At the r2SCAN level, Ba2CoSi2O7 (P-421m) (spins alternating (100) planes) (remark: doubtful: it includes the strain energy of another functional's geometry) shows an energy relative to the ferromagnetic start of -5.58 meV per Co atom.

According to MS2, CoZrH3 (Cmcm) (no spin) (remark: doubtful: it includes the strain energy of another functional's geometry) has an energy relative to the ferromagnetic start of 179.1 meV per Co atom.

According to LDA (VWN), Co4BC (I422) (no spin) (remark: doubtful: it includes the strain energy of another functional's geometry) has an energy relative to the ferromagnetic start of 16.69 meV per Co atom.

According to PBEsol, CaCoSi2O6 (C2/c) (spin polarization neglected) (remark: doubtful) has an energy relative to the ferromagnetic start of 728.4 meV per Co atom.

According to PBE, L11 CoPt (ferromagnetic (0001) planes stacked antiferromagnetically) (remark: doubtful: it includes the strain energy of another functional's geometry) has an energy relative to the ferromagnetic start of 90.26 meV per Co atom.

According to r2SCAN, CoAl (R-3m) (no spin) (remark: doubtful: it includes the strain energy of another functional's geometry) has an energy relative to the ferromagnetic start of 124.6 meV per Co atom.

At the r2SCAN level, TaNbCo4 (R-3m) (no spin) (remark: doubtful: it includes the strain energy of another functional's geometry) shows an energy relative to the ferromagnetic start of 78.03 meV per Co atom.

At the PBEsol level, LiCoF4 (P21/c) (no spin) (remark: doubtful: it includes the strain energy of another functional's geometry) shows an energy relative to the ferromagnetic start of -136.5 meV per Co atom.